Calculated properties

When the YN (001) surface [Fm-3m, cubic] (14.5 Å thick layer) is calculated with PBEsol, the ionisation energy is 3.23 eV.
When the 2H-SiC (10-10) surface [P6_3mc, hexagonal] (slab thickness 10.7 Å, H-passivated) is calculated with PBE, the theoretical lowest direct bandgap is 3.011 eV. In experiments on bulk SiC (cubic, F-43m), the smallest direct gap is 6.0 eV (300 K).
We ran LDA on the zinc-blende TaC (110) surface (6.7 Å thick layer) and found that its ionisation energy is 4.50 eV.
When hafnium-site molybdenum (MoHf) (site 2 of 3) in ordered Hf0.5Ti0.5N [P3m1, trigonal] (1 of 12 replaced) is calculated with PBE, the unit-cell edge length a is 3.121 Å, the lattice parameter c is 15.12 Å, the ⟨d⟩ from the doped site to its 6 NNs is 2.264 Å and the ΔV_atom/V_atom is -0.539 %.
When the (100) surface of TiO2(B) (11.6 Å thick layer) is calculated with PBEsol, the average nearest-neighbor distance is 1.846 Å, the slab thickness d between the centres of the outermost atoms is 11.46 Å and the minimum distance between any two atoms is 1.729 Å.
We ran PET-OMat-S (machine-learned potential) on Sn3PbSeS3 [P4/mmm] and found that its mean atomic volume is 26.3 Å³/atom.
We ran LDA on WHfO4 [Pmn2_1, orthorhombic] (remark: doubtful: it includes the strain energy of another functional's geometry) and found that its formation energy per atom is -3.00 eV/atom.
We ran HSE06 on a (010) film of Cd2SnO4 (about 10 Å thick, with Ge for the outermost Cd) and found that its theoretical electronic band gap is 2.49 eV.
When the WGeSi (100) surface [I4mm, tetragonal] (9.8 Å thick layer) is calculated with PBEsol, the mean density of states in a window of roughly ±0.2 eV centred on E_F is 0.572 states/eV per atom.
We ran optB88-vdW on molybdenum-site aluminum (AlMo) in ordered W0.5Mo0.5STe [P-6m2, hexagonal] (1 of 4 replaced) and found that its substitutional energy is 1.43 eV.
We ran PBEsol on the (110) surface of Sc2PtZn [Fm-3m] (9.3 Å film) and found that its surface energy γ is 1.36 J m⁻².
We ran PBEsol on hafnium-site indium (InHf) in ordered Zr0.5Hf0.5O2 [P-4m2, tetragonal] (1 of 4 replaced) (remark: doubtful) and found that its net μ_spin per cell is 0.392 μB and its highest spin moment of any atom is 0.028 μB.
When the (010) surface of IrNiSi2 [Pmc21] (17.9 Å film) is calculated with PBE, the average nearest-neighbor distance is 2.333 Å, the slab thickness d between the centres of the outermost atoms is 16.74 Å and the minimum distance between any two atoms is 2.310 Å.
We ran PET-MAD-S 1.6 (machine-learned potential) on MgHgZnTe3 [P3m1] and found that its lowest optical phonon frequency at Γ (imaginary shown as negative) is 24.27 cm^-1.
When neutral oxygen at an interstitial site (O(i)) in half-Heusler SnPtTi (24-atom supercell) is calculated with HSE06, the theoretical largest energy gap near the Fermi level is 0.685 eV and the theoretical electronic gap between occupied and empty levels is 0.685 eV.
When GaIn3N3As [Pm, monoclinic] is calculated with r²SCAN, the formation energy per atom is -0.04 eV/atom.
We ran r²SCAN on a neutral O vacancy (4-fold site) in fergusonite YNbO4 [C2/c] (24-atom cell) and found that its largest displacement of a host atom is 0.094 Å.
When aluminum-site cadmium (CdAl) (next to 8 Al and 4 Cu) in Al3Cu2 [I4/mmm, tetragonal] (1 of 15 replaced) is calculated with PBEsol, the mean density of states in a window of roughly ±0.4 eV centred on E_F is 0.337 states/eV per atom.
We ran PBEsol on SiGe5C6 [P31m, trigonal] and found that its average electron effective mass is 0.33 mₑ.
When the ordered PtGe0.5Si0.5 (010) surface [P2_1/m, monoclinic] (7.3 Å thick layer) is calculated with PBE, the mean density of states in a window of roughly ±0.2 eV centred on E_F is 0.386 states/eV per atom.
We ran PBE on the TiS (11-20) surface [P-6m2, hexagonal] (9.8 Å thick layer) and found that its vacuum work function is 3.63 eV.
When the (11-20) surface of wurtzite AlAs [P63mc] (12.0 Å film) is calculated with PBEsol, the surface energy γ is 0.74 J m⁻².
We ran HSEsol on the AlGaScN3 (010) surface [Imm2, orthorhombic] (8.8 Å thick layer) and found that its electron affinity χ is 2.03 eV.
We ran PBEsol on neutral antimony on the platinum site (SbPt) (next to 6 Bi) in Bi7Pt4Sb [R3, rhombohedral] (24-atom simulation cell, with respect to the elemental phases) and found that its ΔE_f is 1.84 eV.
When ordered Ta0.5Nb0.5P [Imm2, orthorhombic] (-2% (001) epitaxial strain, {001} in tetragonal indexing) is calculated with PBEsol, the theoretical electronic gap between occupied and empty levels is 0.000 eV.
When ilmenite-type NbNaO3 is calculated with revPBE (remark: doubtful: it includes the strain energy of another functional's geometry), the formation energy per atom is -2.40 eV/atom. Experiment gives NbNaO3 (rhombic, Pbcm) a formation enthalpy of -1325 kJ/mol, or -2.747 eV/atom (298 K).
We ran PBE+D3(BJ) on tin-site aluminum (AlSn) in SnZrS4 [P3m1, trigonal] (1 of 4 replaced) and found that its substitutional energy is -0.39 eV.
When a neutral zirconium monovacancy (VZr) in TiZr2N3 [P-3m1, trigonal] (24-atom supercell) is calculated with PBEsol, the mean density of states in a window of roughly ±0.4 eV centred on E_F is 0.324 states/eV per atom.
We ran PBE on the (10-10) surface of 1T-LiTiS2 [P-3m1] (14.7 Å film) and found that its vacuum work function is 4.60 eV.
We ran LDA on a neutral O vacancy (site 5 of 5) in CaGe2O5 [P-1] (32-atom cell, from the pure elements) (remark: doubtful: it includes the strain energy of another functional's geometry) and found that its ΔE_f is 4.35 eV.
We ran vdW-DF-cx on the alpha-cristobalite SiO2 (001) surface [P4_12_12, tetragonal] (10.6 Å thick layer) and found that its electron affinity χ is 4.59 eV. Experiment gives SiO2 (amorphous) an electron affinity of 0.9 eV (300 K, approximate).
When the RuMo (110) surface [Pm-3m, cubic] (13.2 Å thick layer) is calculated with PBEsol (remark: doubtful: it includes the strain energy of another functional's geometry), the surface energy γ is 1.66 J m⁻².